DFT results

Cu4AgIn [No. 65] by MACE-MPA-0 (machine-learned potential) (remark: without LO-TO splitting) → top optical phonon 201 cm⁻¹
Si5C [No. 187], uniaxially strained by -1% along [1-100] by DFT (PBEsol) (remark: without LO-TO splitting) → top optical phonon 719 cm⁻¹